Simulation summary

## w-AlN, Ru_Al center, charge +2, spin 1/2, about Cs symmetry, nucleus: Al with 4 N at 1.87 to 1.96 Å, 3.2 Å from the atom with the most spin
DD-PBE0 on HSE06 geometries results
remark: the isotropic part lacks core polarization
isotropic hyperfine parameter a for ²⁷Al: 5.00 MHz
²⁷Al anisotropic hyperfine constant b (A∥ = a + 2b): 2.48 MHz

## α-Al2O3, Ga_Al–Cu_i center, charge +3, spin 1, about C1 symmetry, nucleus: Al with 6 O at 1.80 to 1.99 Å and 1 Cu at 2.28 Å, 2.28 Å from the atom with the most spin
r²SCAN on HSE06 geometries results
remark: the isotropic part lacks core polarization
isotropic hyperfine parameter a for ²⁷Al: -4.80 MHz
²⁷Al anisotropic hyperfine constant b (A∥ = a + 2b): 0.66 MHz